Simulation summary

Compound, Symmetry, System, experiment, Functional, Remark, Calculated band gap [eV]
tetragonal MnFeCo, I4mm, "uniaxial strain ∥ [110]: -3%, transverse dimensions constant", -, PBEsol, doubtful, 0.00
alpha-MoO3, Pnma, -, band gap = 2.9 eV, HSE06@PBE, -, 3.34